W₁₅Pd₃In₂ in P4/mmm, #123 by r2SCAN -> calculated E_gap 0.00 eV
SrCu₂CoOSe₂ in C2, #5 by r2SCAN -> cell volume per atom 17.1 Å^3/atom